DFT results

Compound & System & Theory & Remark & Segregation energy averaged over the solute atoms (from the most favourable site in bulk CuAl2, negative for binding) [eV] \\
\hline
O at the asymmetric 31° grain boundary (-5 -3 4)/(-3 2 1) in θ-CuAl2 & lowest arrangement found, 1.81 solute atoms per nm² & GGA-PBEsol & not checked against measurements & -0.22 \\